Calculated properties

1. CuIrS2, (11-20) slab, ~14 Å thick, indexed on the ordered crystal's axes, outermost Ir replaced by Ru: DFT (PBEsol) density of states within about 0.2 eV of the Fermi level 0.321 states/eV per atom
2. (100)-oriented Co2GaZn2 surface [P4/mbm], 11.8 Å thick: PBEsol+DMFT largest lasting moment of a d shell in the paramagnet 0.874 μB, largest instantaneous moment of a d shell 1.499 μB, mass enhancement of the quasiparticles 2.239
3. In2Sn5 [Immm]: WC density of states within about 0.2 eV of the Fermi level 0.472 states/eV per atom
4. AlMnS7Y3 [P63]: PBEsol+U (remark: not the ground state) largest spin moment on one atom 4.503 μB
5. AgInZr6 [Pm-3], Ga replacing In (Ga_In), on 1 of 4 sublattice sites: r2SCAN+D3(BJ)-ATM+SOC substitution energy -0.22 eV
6. O9Pb3Ti2Zr [Pm]: HSE06 hybrid DFT calculated widest gap near the Fermi level 3.324 eV, calculated gap between filled and empty levels 3.324 eV
7. Mn2TiS4 [C2/m], (010) surface, 8.2 Å film: HSE06 hybrid DFT (remark: doubtful: it includes the strain energy of another functional's geometry) surface energy 0.10 J/m²
8. Fe2Te [P-3m1], ultrathin sheet, 2 ML: PBEsol+DMFT largest lasting moment of a d shell in the paramagnet 2.096 μB, largest instantaneous moment of a d shell 2.481 μB